AgAuSn [R-3m] | r²SCAN | ε_2^inter(0.5 eV): 38 | ε_2^inter(0.75 eV): 44 | ε_2^inter(1 eV): 41 | ε_2^inter(1.25 eV): 38 | ε_2^inter(1.5 eV): 25 | ε_2^inter(2 eV): 14
HfTa4Nb2 [Ama2] | r²SCAN | ε_2^inter(0.5 eV): 130 | ε_2^inter(0.75 eV): 88 | ε_2^inter(1 eV): 67 | ε_2^inter(1.25 eV): 58 | ε_2^inter(1.5 eV): 48 | ε_2^inter(2 eV): 28
BaPdSn2 [Cmcm] | r²SCAN | ε_2^inter(3 eV): 8.9 | ε_2^inter(5 eV): 5.9
ScV2Al4 [I4/mmm] | r²SCAN | ε_2^inter(3 eV): 13 | ε_2^inter(5 eV): 11
LaSc2MgCu4 [R-3m] | r²SCAN | ε_2^inter(0.5 eV): 80 | ε_2^inter(0.75 eV): 56 | ε_2^inter(1 eV): 49 | ε_2^inter(1.25 eV): 35 | ε_2^inter(1.5 eV): 24 | ε_2^inter(2 eV): 11
In5Sn2Bi4 [P2/m] | r2SCAN+rVV10 | ε_2^inter(0.5 eV): 117 | ε_2^inter(0.75 eV): 93 | ε_2^inter(1 eV): 71 | ε_2^inter(1.25 eV): 53 | ε_2^inter(1.5 eV): 44 | ε_2^inter(2 eV): 27
Y3Ru3Zn [Cmcm] | r²SCAN | ε_2^inter(0.5 eV): 57 | ε_2^inter(0.75 eV): 40 | ε_2^inter(1 eV): 38 | ε_2^inter(1.25 eV): 34 | ε_2^inter(1.5 eV): 27 | ε_2^inter(2 eV): 23
Ca3MgGa [Cmcm] | r²SCAN | ε_2^inter(3 eV): 6.7 | ε_2^inter(5 eV): 2.3
Ca6Ga5Al [Cmmm] | r²SCAN | ε_2^inter(0.5 eV): 7.8 | ε_2^inter(0.75 eV): 9.0 | ε_2^inter(1 eV): 12 | ε_2^inter(1.25 eV): 15 | ε_2^inter(1.5 eV): 20 | ε_2^inter(2 eV): 12
Mo2Mn3Fe [P6_3/mmc] | r²SCAN | ε_2^inter(0.5 eV): 91 | ε_2^inter(0.75 eV): 67 | ε_2^inter(1 eV): 62 | ε_2^inter(1.25 eV): 51 | ε_2^inter(1.5 eV): 42 | ε_2^inter(2 eV): 39
RhPd3Cu12 [P4/mmm] | r²SCAN | ε_2^inter(0.5 eV): 42 | ε_2^inter(0.75 eV): 25 | ε_2^inter(1 eV): 23 | ε_2^inter(1.25 eV): 23 | ε_2^inter(1.5 eV): 23 | ε_2^inter(2 eV): 17
ZrFeP [P4/nmm] | r²SCAN | ε_2^inter(0.5 eV): 56 | ε_2^inter(0.75 eV): 52 | ε_2^inter(1 eV): 46 | ε_2^inter(1.25 eV): 38 | ε_2^inter(1.5 eV): 30 | ε_2^inter(2 eV): 19
BaAgInGe2 [I-4m2] | r²SCAN | ε_2^inter(0.5 eV): 48 | ε_2^inter(0.75 eV): 36 | ε_2^inter(1 eV): 29 | ε_2^inter(1.25 eV): 23 | ε_2^inter(1.5 eV): 19 | ε_2^inter(2 eV): 17
Sc2ZrNi4Ge2Si2 [Immm] | r²SCAN | ε_2^inter(3 eV): 14 | ε_2^inter(5 eV): 9.6
Mg3Hf2 [R-3m] | r²SCAN | ε_2^inter(0.5 eV): 66 | ε_2^inter(0.75 eV): 79 | ε_2^inter(1 eV): 69 | ε_2^inter(1.25 eV): 56 | ε_2^inter(1.5 eV): 41 | ε_2^inter(2 eV): 26
Sr2Ag7Al12 [P-6] | r²SCAN | ε_2^inter(3 eV): 14 | ε_2^inter(5 eV): 3.2
Ti2N [R-3m] | r²SCAN | ε_2^inter(3 eV): 15 | ε_2^inter(5 eV): 8.1
SrPd2Cu3 [P6/mmm] | r²SCAN | ε_2^inter(3 eV): 10 | ε_2^inter(5 eV): 4.7
BaSrAs6 [Cm] | r2SCAN+rVV10 | ε_2^inter(0.5 eV): 2.4 | ε_2^inter(0.75 eV): 2.1 | ε_2^inter(1 eV): 4.1 | ε_2^inter(1.25 eV): 5.7 | ε_2^inter(1.5 eV): 4.9 | ε_2^inter(2 eV): 6.3
TbAuSn [P6_3mc] | r²SCAN | ε_2^inter(0.5 eV): 0.82 | ε_2^inter(0.75 eV): 7.1 | ε_2^inter(1 eV): 21 | ε_2^inter(1.25 eV): 15 | ε_2^inter(1.5 eV): 14 | ε_2^inter(2 eV): 31
ScO [P6_3/m] | r²SCAN | ε_2^inter(0.5 eV): 3.0 | ε_2^inter(0.75 eV): 6.5 | ε_2^inter(1 eV): 7.6 | ε_2^inter(1.25 eV): 8.9 | ε_2^inter(1.5 eV): 5.1 | ε_2^inter(2 eV): 6.7
Sr2Ni2AsP [P-6m2] | r²SCAN | ε_2^inter(3 eV): 5.1 | ε_2^inter(5 eV): 4.5
MgMnRu2C [P4/mmm] | r²SCAN | ε_2^inter(0.5 eV): 67 | ε_2^inter(0.75 eV): 47 | ε_2^inter(1 eV): 28 | ε_2^inter(1.25 eV): 27 | ε_2^inter(1.5 eV): 24 | ε_2^inter(2 eV): 17
ScTiAl [P63/mmc] | r²SCAN | ε_2^inter(3 eV): 12 | ε_2^inter(5 eV): 4.9
Ba2Pt3InSn4 [P-4m2] | r²SCAN | ε_2^inter(3 eV): 8.4 | ε_2^inter(5 eV): 7.0
Zr2AsPS2 [Imm2] | r²SCAN | ε_2^inter(0.5 eV): 17 | ε_2^inter(0.75 eV): 9.5 | ε_2^inter(1 eV): 7.4 | ε_2^inter(1.25 eV): 6.1 | ε_2^inter(1.5 eV): 5.7 | ε_2^inter(2 eV): 9.4
Zr5TaGe4 [P4/m] | r²SCAN | ε_2^inter(3 eV): 14 | ε_2^inter(5 eV): 12
Y2Cu3Ga [Imm2] | r²SCAN | ε_2^inter(3 eV): 6.0 | ε_2^inter(5 eV): 6.6
Ca2Ni4Ge3As [P4mm] | r²SCAN | ε_2^inter(3 eV): 11 | ε_2^inter(5 eV): 6.8
Hf4SnTe5 [C2/m] | r2SCAN+rVV10 | ε_2^inter(3 eV): 9.3 | ε_2^inter(5 eV): 9.1
Hf2AgZn [P4mm] | r²SCAN | ε_2^inter(0.5 eV): 49 | ε_2^inter(0.75 eV): 37 | ε_2^inter(1 eV): 32 | ε_2^inter(1.25 eV): 31 | ε_2^inter(1.5 eV): 26 | ε_2^inter(2 eV): 23
Y3Rh4As4 [Immm] | r²SCAN | ε_2^inter(0.5 eV): 34 | ε_2^inter(0.75 eV): 28 | ε_2^inter(1 eV): 25 | ε_2^inter(1.25 eV): 20 | ε_2^inter(1.5 eV): 16 | ε_2^inter(2 eV): 17